Computed values

A surface Ta atom (bonded to 5 N, and to O of the adsorbate; 0.6 Å below the adsorbate-free surface's top heavy atom; one of 2 alike) beside intact adsorbed EtCOOH on clean, distorted cubic TaN(100) surface (coverage 0.65 per nm²) was studied in r2SCAN ΔSCF on r2SCAN+rVV10 geometries (remark: its lab check passed, but had no case like this; the thin slab distorts; the surface is metastable, as it has a lower form; the slab is probably too thin, so it may be 0.4 eV off; at best metastable, as a reacted form is lower), where its Ta 4f7/2 binding energy shift relative to the substrate peak equals -0.13 eV, its Ta 4f7/2 CLS in the initial-state approximation, relative to the substrate peak equals -0.26 eV and its ΔBE_final(Ta 4f7/2) vs. substrate peak equals 0.13 eV.